Simulation summary

alpha-Al2O3 (space group R-3c), Cl on O's site next to a vacancy of Al, charge -1, spin 1/2, about C1 symmetry, nucleus: Al with 6 O at 1.82 to 1.99 Å, 1.93 Å from the atom with the most spin / HSE06 (remark: the isotropic part lacks core polarization) / isotropic hyperfine parameter a for ²⁷Al: -22.3 MHz / ²⁷Al dipolar hyperfine coupling b (A∥ = a_iso + 2b): 1.07 MHz
wurtzite AlN (space group P6₃mc), Ge substitutional on N, charge +2, spin 3/2, about C3v symmetry, nucleus: Al with 4 N at 1.86 to 1.90 Å, 4.9 Å from the atom with the most spin, mean of 6 alike / DD-PBE0 on HSE06 geometries (remark: the isotropic part lacks core polarization) / isotropic hyperfine parameter a for ²⁷Al: 2.61 MHz / ²⁷Al dipolar hyperfine coupling b (A∥ = a_iso + 2b): 0.59 MHz